First-principles data

As measured, Au2MnAl (L21, Fm-3m) has a saturation moment per atom of 1.05 μB (spontaneous magnetisation at 4.2 or 5 K). DFT (r2SCAN) predicts that orthorhombic Au$_{2}$MnAl [Cmmm] has a total magnetic moment per atom of 0.00 μB per atom.
DFT (r2SCAN) predicts that rhombohedral Na$_{5}$Li(O$_{2}$)$_{3}$ [R3m] has a total magnetic moment per atom of 0.00 μB per atom.